## TiSSe in P-6m2
LDA results
electronic density of states near the Fermi level (within about 0.4 eV): 0.485 states/eV per atom